[r2SCAN+rVV10] Ba2ThC6(100) slab (space group C2/c): work function = 3.58 eV